Simulation summary

## CuMgO2 (space group Cmme)
r²SCAN results
TN: 289 K
mean-field estimate of the ordering temperature: 435 K
Curie–Weiss temperature: -202 K
spin-wave bandwidth: 404 meV
maximum magnon propagation speed: 170 km s⁻¹
lowest spin-wave speed c_min: 47 km s⁻¹